Pt₂Ti₄C₃ (space group #164)
functional: DFT-r2SCAN
shear modulus G: 116 GPa
E: 297 GPa

Na4Rh2As4F (space group P4/mnc)
functional: r²SCAN+rVV10
shear modulus G: 32 GPa
E: 83 GPa

Pt₄YK (space group #166)
functional: DFT-PBEsol
shear modulus G: 54 GPa
E: 143 GPa

InMnF₃ (space group #221)
functional: r²SCAN+U
shear modulus G: 26 GPa
E: 71 GPa

LiMgCu4 (space group F-43m)
functional: DFT-PBEsol
shear modulus G: 43 GPa
E: 112 GPa

Bi₂Ba₅O₂ (space group #62)
functional: r²SCAN+rVV10
shear modulus G: 15 GPa
E: 40 GPa

chalcopyrite zinc germanium arsenide
functional: r²SCAN+rVV10
shear modulus G: 44 GPa
E: 110 GPa

VMo2C2 (space group Cmcm)
functional: DFT-r2SCAN
shear modulus G: 156 GPa
E: 402 GPa

Sc3GaO6 (space group P21/m)
functional: r²SCAN+rVV10
shear modulus G: 50 GPa
E: 130 GPa

Au₅Rb (space group #191)
functional: DFT-r2SCAN
shear modulus G: 27.3 GPa
E: 74 GPa

ZnZr₂N (space group #194)
functional: DFT-r2SCAN
shear modulus G: 81 GPa
E: 203 GPa

B2 AlSc (space group #221)
functional: DFT-r2SCAN
shear modulus G: 47 GPa
E: 119 GPa